With r2SCAN+rVV10, we obtain for tetragonal ZnGeAs2(110) on tetragonal ZnSiAs2(110) a work of separation of 1.77 J/m², a shortest distance across of 2.36 Å and an interface dipole of 0.00 eV.
With r2SCAN+rVV10, we obtain for hexagonal TaSi2(10-10) on hexagonal La(0001) a work of separation of 2.94 J/m², a shortest distance across of 2.79 Å and a contact potential of 0.45 eV.
With r2SCAN+rVV10, we obtain for tetragonal InGaAs2(112) [zincblende (110)] on cubic HoAuSn(110) a work of separation of 1.42 J/m², a shortest distance across of 2.65 Å and an interface dipole of 0.43 eV.
Calculations on Sb(0001)/TiAl-terminated Ti3AlC(001) (antiperovskite structure) with r2SCAN+rVV10 (remark: this method failed its lab check) yield a work of separation of 1.43 J/m² and a contact angle of 0 degrees.
Calculations on Fm-3m Pd(100) on R32 Ni3S2(10-11) with r2SCAN+rVV10 yield a work of separation of 2.73 J/m², a shortest distance across of 2.30 Å and a contact potential of 0.44 eV.
Calculations on Pnma Sb2S3(101) on Fm-3m LiF(100) with r2SCAN+rVV10 yield a work of separation of 0.17 J/m², a shortest distance across of 2.71 Å and an interface dipole of 0.29 eV.
Calculations on orthorhombic Cu2ZnSiS4(010) on hexagonal MoTe2(0001) with r2SCAN+rVV10 yield a work of separation of 0.35 J/m², a shortest distance across of 2.83 Å and an interface dipole of 0.52 eV.
With r2SCAN+rVV10, we obtain for hexagonal InGaO3(0001) on rhombohedral InSe(0001) a work of separation of 0.29 J/m², a shortest distance across of 3.04 Å and an interface dipole of 0.60 eV.
Calculations on I-42d AgAlTe2(101) on I-42d ZnSnSb2(101), fit 2 with r2SCAN+rVV10 yield a work of separation of 0.71 J/m², a shortest distance across of 2.56 Å and an interface dipole of 0.53 eV.
Calculations on orthorhombic GdScO3(001) on hexagonal Si3N4(10-10) with r2SCAN+rVV10 yield a work of separation of 2.18 J/m², a shortest distance across of 1.68 Å and an interface dipole of -2.80 eV.
Calculations on cubic AlP(100) on orthorhombic Sb2Se3(100) with r2SCAN+rVV10 yield a work of separation of 0.50 J/m², a shortest distance across of 2.46 Å and an interface dipole of 0.71 eV.
Calculations on orthorhombic AuSn4(010) on tetragonal TiSb2(110) with r2SCAN+rVV10 yield a work of separation of 1.43 J/m², a shortest distance across of 2.76 Å and a contact potential of -0.32 eV.
With r2SCAN+rVV10, we obtain for NiAl(110) on ZrO2(100) (polar orthorhombic hafnia structure) (remark: this method failed a lab check: a work of adhesion's change between two substrates) a work of separation of 1.16 J/m², a work of adhesion (at most twice the metal's surface energy) of 1.16 J/m² and a contact angle of 115 degrees.
Calculations on P-4m2 AlInP2(112) [zincblende (110)] on Cmcm InI(010) with r2SCAN+rVV10 yield a work of separation of 0.50 J/m², a shortest distance across of 2.64 Å and an interface dipole of 0.70 eV.
With r2SCAN+rVV10, we obtain for rhombohedral AlF3(10-11) on trigonal Er2O2Se(0001) a work of separation of 1.39 J/m², a shortest distance across of 1.73 Å and an interface dipole of 3.19 eV.
With r2SCAN+rVV10, we obtain for I41/amd HfSiO4(101) on P4/nbm BaAl2Te4(100) a work of separation of 0.66 J/m², a shortest distance across of 2.62 Å and an interface dipole of -1.49 eV.